Calculations on the bismuth–vacancy pair (E center) (Bi$_\text{Ge}$–Va$_\text{Ge}$) in Ge-I (at the measured lattice, charge 0, spin 1/2, about Cs symmetry, nucleus: Ge with 3 Ge at 2.44 to 2.45 Å and 1 Bi at 2.76 Å, 4.58 Å from the atom with the most spin, mean of 2 alike) with r2SCAN on HSE06 geometries (remark: probably depends on the cell's size; sensitive to the k-mesh; the isotropic part lacks core polarization) yield an isotropic ⁷³Ge hyperfine coupling a of -6.85 MHz and an axial ⁷³Ge hyperfine coupling b (A∥ = a + 2b) of -2.07 MHz.